Computed values

Mo-Co compound Mo5Co (No. 12) | r2SCAN+rVV10 | average DOS within approximately ±0.2 eV of the Fermi level 0.834 states/eV per atom
PtPd2Cu (P4/mmm) | MVS | average DOS within approximately ±0.2 eV of the Fermi level 0.891 states/eV per atom | mean Fermi velocity ⟨v_F⟩ 3.967 10⁵ m/s
Mg-Hf-Y-Ag compound MgHfYAg (No. 99), on the lattice of MgHfZrAg | DFT-r2SCAN | average DOS within approximately ±0.2 eV of the Fermi level 1.050 states/eV per atom | mean Fermi velocity ⟨v_F⟩ 2.841 10⁵ m/s
Y-Hg-Al compound Y2HgAl (No. 123) | DFT-PBEsol | average DOS within approximately ±0.2 eV of the Fermi level 0.605 states/eV per atom | mean Fermi velocity ⟨v_F⟩ 3.527 10⁵ m/s | polycrystalline shear modulus in the Voigt-Reuss-Hill approximation 33.74 GPa | Young's modulus E in the Hill approximation 87.38 GPa | elastic tensor component C11 95.84 GPa | elastic tensor component C12 51.61 GPa
sodium copper lanthanum antimonide (NaCu2LaSb2) (No. 164) | TM | average DOS within approximately ±0.2 eV of the Fermi level 0.144 states/eV per atom
Ti-Ir-Co compound TiIrCo4 (No. 216), +2.4% uniaxial strain along [001] | vdW-DF | average DOS within approximately ±0.2 eV of the Fermi level 1.241 states/eV per atom | spin polarization near the Fermi level -61.01 % | largest single-site spin moment (m_max) 1.427 μB
Ti-Cu compound TiCu3 (No. 221) | DFT-PBEsol | average DOS within approximately ±0.2 eV of the Fermi level 1.445 states/eV per atom | mean Fermi velocity ⟨v_F⟩ 2.258 10⁵ m/s | spin polarization near the Fermi level 27.24 % | polycrystalline shear modulus in the Voigt-Reuss-Hill approximation 34.48 GPa | Young's modulus E in the Hill approximation 95.79 GPa | elastic tensor component C12 135.3 GPa
Ta-Ag compound TaAg3 (No. 129) | DFT (LDA) | average DOS within approximately ±0.2 eV of the Fermi level 0.442 states/eV per atom
uranium nitride chloride (No. 129) | DFT-r2SCAN (remark: doubtful) | average DOS within approximately ±0.2 eV of the Fermi level 0.563 states/eV per atom | spin polarization near the Fermi level 100 %
Pd-In compound Pd2In3 (No. 164) | WC | average DOS within approximately ±0.2 eV of the Fermi level 0.298 states/eV per atom
Y3IrAl3SnGe (No. 174), +0.75% uniaxial strain along [11-20] | DFT-HSE06 | average DOS within approximately ±0.2 eV of the Fermi level 0.206 states/eV per atom | total energy per atom referenced to zero strain 0.466 meV per atom | tension-positive uniaxial stress 0.963 GPa
Ti-Ir-Cu-In compound TiIrCuIn (No. 216), -1.6% biaxial strain in the (111) plane | DFT-r2SCAN | average DOS within approximately ±0.2 eV of the Fermi level 0.767 states/eV per atom | mean Fermi velocity ⟨v_F⟩ 3.162 10⁵ m/s | total energy per atom referenced to zero strain 6.563 meV per atom | mean in-plane stress σ_∥ (positive = tensile) -3.989 GPa
InNbS3 (P21/m) | r2SCAN+rVV10 | average DOS within approximately ±0.2 eV of the Fermi level 0.204 states/eV per atom
NaCl-type mercury sulfide | PBEsol+D3(BJ) | average DOS within approximately ±0.2 eV of the Fermi level 0.453 states/eV per atom | mean Fermi velocity ⟨v_F⟩ 6.177 10⁵ m/s
Pb2GeSi (No. 160), on the lattice of Sn2GeSi | BEEF-vdW | average DOS within approximately ±0.2 eV of the Fermi level 0.188 states/eV per atom
Nb-Mo-Pd compound Nb6MoPd (No. 65), at 3 GPa | DFT-r2SCAN | average DOS within approximately ±0.2 eV of the Fermi level 0.728 states/eV per atom
Hf2Ir2Co2InGa (No. 115), +1% biaxial strain in the (001) plane | OFR2 | average DOS within approximately ±0.2 eV of the Fermi level 0.615 states/eV per atom
Ru-Cu-Al compound RuCuAl3 (No. 107), +6.75% shear strain between [110] and [001] | WC | average DOS within approximately ±0.2 eV of the Fermi level 0.279 states/eV per atom | total energy per atom referenced to zero strain 20.02 meV per atom
Mo-Ru-Co compound MoRuCo (No. 38) | LAK | average DOS within approximately ±0.2 eV of the Fermi level 0.858 states/eV per atom
magnesium hafnium bismuth oxide (Mg2HfBiO6) (No. 146) | DFT-PBEsol (remark: doubtful: the average over energy may be far from the value at the Fermi level itself, and can even change the other way) | average DOS within approximately ±0.2 eV of the Fermi level 0.483 states/eV per atom
IrGeTe4 (No. 10) | DFT-HSE06 | average DOS within approximately ±0.2 eV of the Fermi level 0.307 states/eV per atom
dinickel boride (No. 194) | DFT-HSE06 | average DOS within approximately ±0.2 eV of the Fermi level 0.381 states/eV per atom
Mo3Co2NiSi3 (P3m1), -1% uniaxial strain along [1-100] | AM05 | average DOS within approximately ±0.2 eV of the Fermi level 0.621 states/eV per atom
NbS (P-6m2), +2% biaxial strain in the (10-10) plane | DFT-PBEsol | average DOS within approximately ±0.2 eV of the Fermi level 0.622 states/eV per atom | mean Fermi velocity ⟨v_F⟩ 5.768 10⁵ m/s | total energy per atom referenced to zero strain 13.99 meV per atom | mean in-plane stress σ_∥ (positive = tensile) 7.205 GPa